Computed values

r2SCAN+rVV10 and r2SCAN run on AuPS2 (space group Pm, no. 6) (remark: signs depend on the cell's orientation) finished: piezoelectric strain coefficient (d11) = 1.7 pC/N, piezoelectric strain coefficient (d12) = -0.6 pC/N, piezoelectric strain coefficient (d13) = -2.0 pC/N, piezoelectric strain coefficient (d15) = 8.4 pC/N, piezoelectric strain coefficient (d24) = 11.8 pC/N, piezoelectric strain coefficient (d26) = 70.7 pC/N
r²SCAN run on LaVN3 (space group P1) (remark: signs depend on the cell's orientation) finished: piezoelectric strain coefficient (d31) = -2.8 pC/N, piezoelectric strain coefficient (d32) = 1.0 pC/N, piezoelectric strain coefficient (d33) = -10.9 pC/N, piezoelectric strain coefficient (d34) = 19.1 pC/N, piezoelectric strain coefficient (d35) = 10.5 pC/N, piezoelectric strain coefficient (d36) = -4.9 pC/N
r2SCAN+rVV10 and r2SCAN run on Cu2InAlTe4 (space group I-4, no. 82) (remark: signs depend on the cell's orientation) finished: piezoelectric strain coefficient (d14) = 0.2 pC/N, piezoelectric strain coefficient (d15) = 0.3 pC/N, piezoelectric strain coefficient (d31) = -0.2 pC/N, piezoelectric strain coefficient (d36) = 1.5 pC/N
r2SCAN+rVV10 and r2SCAN run on MgGaAlTeSe3 (space group P1) (remark: signs depend on the cell's orientation) finished: piezoelectric strain coefficient (d31) = 0.9 pC/N, piezoelectric strain coefficient (d32) = -2.1 pC/N, piezoelectric strain coefficient (d33) = 1.4 pC/N, piezoelectric strain coefficient (d34) = -0.7 pC/N, piezoelectric strain coefficient (d35) = 2.1 pC/N, piezoelectric strain coefficient (d36) = -7.1 pC/N